PBE+D3(BJ) predicts that ordered MoSe1.75Te0.25 in Pm, no. 6 has a hole effective mass (harmonic mean over directions) of 1.026 m₀, a shear modulus (VRH average) of 41.05 GPa, an E_Hill of 98.51 GPa and a Poisson's ratio νH in the Hill approximation of 0.200.

r²SCAN+rVV10 predicts that NbReS4 in P-6m2, no. 187 has a lowest optical phonon frequency at Γ (imaginary shown as negative) of 28.20 cm⁻¹.

LDA predicts that SnPbO2 in P4mm, no. 99 (biaxial ε∥ = -4.5%, (001) plane) (remark: without LO-TO splitting) has a highest-frequency Γ mode without LO–TO splitting of 527 cm⁻¹.

SevenNet-0 (machine-learned potential) gives Pt2NiCu in P-6m2, no. 187 an elastic modulus C44 of 47.45 GPa, a Poisson's ratio νH in the Hill approximation of 0.394, a longitudinal sound speed in the polycrystalline material of 4.501 km s⁻¹, a polycrystalline transverse sound velocity of 1.886 km s⁻¹ and a Debye temperature (elastic) of 264.3 K.

GGA-PBEsol predicts that LaGa2 in P6/mmm, no. 191 has a density of states N(E) averaged over approximately EF ± 0.2 eV of 0.554 states/eV per atom and a mean carrier speed at the Fermi energy of 4.589 10⁵ m/s.

GGA-PBE gives LaYSc2O6 in P-3m1, no. 164 ((10-10) biaxial strain, ε∥ = +3%, ε⊥ = 0) a mean distance to the closest neighbouring atom of 2.166 Å, a minimum first-shell distance around La of 2.433 Å and a maximum distance from La to its first-shell neighbors of 2.456 Å.

r²SCAN gives Cu2PbGeS4 in I-4, no. 82 a V/N of 21.7 Å^3/atom.

GGA-PBEsol predicts that LiLaZnAs2 in Pmmm, no. 47 (5 GPa) has a V/N of 18.4 Å^3/atom.

GGA-PBE gives HfZrCN in P4/mmm, no. 123 a formation energy from the elements of -1.51 eV per atom.

rev-vdW-DF2 gives 2H-SiC in P63mc (started as wurtzite) a total energy with respect to the R3m structure of -765.4 meV per atom.

SevenNet-0 (machine-learned potential) gives ordered Ba0.5Sr0.5TiO3 in Fm-3m, no. 225 a V/N of 12.7 Å^3/atom.

GGA-PBEsol gives cubic K3Bi in Fm-3m (remark: doubtful: the gap is so narrow that the bands may be inverted) a hole effective mass (harmonic mean over directions) of 0.145 m₀.

GGA-PBEsol gives Sr2ScTaO6 in R-3, no. 148 (remark: doubtful) a hole effective mass (harmonic mean over directions) of 3.766 m₀.

GGA-PBEsol gives TiTa2Co9 in P4/mmm, no. 123 (2.5 GPa) a V/N of 11.2 Å^3/atom.

r²SCAN predicts that ordered Sn0.25Ge0.75 in P3m1, no. 156 (remark: doubtful) has a density of states N(E) averaged over approximately EF ± 0.2 eV of 0.046 states/eV per atom.

r²SCAN gives rhombohedral BiAlO3 in R3c, no. 161 (biaxial ε∥ = -1%, (0001) plane) a ΔE vs. the undeformed cell of 3.242 meV per atom and an average of the two in-plane principal stresses (tension taken as positive) of -4.429 GPa.